Calculated properties

zinc oxide, substitutional Au impurity at the Zn site (Au(Zn)), charge 0, spin 1/2, about Cs symmetry, nucleus: O with 3 Zn at 1.92 Å, 2.53 Å from the atom with the most spin by HSE06 -> isotropic ¹⁷O hyperfine coupling a -5.11 MHz, axial ¹⁷O hyperfine coupling b (A∥ = a + 2b) -3.79 MHz, quadrupole coupling eQVzz/h of ¹⁷O 1.96 MHz, field-gradient asymmetry η 0.02, net spin on the atom (in its Voronoi cell) 0.018 electrons, net s spin on the atom (in its PAW sphere) 0.001 electrons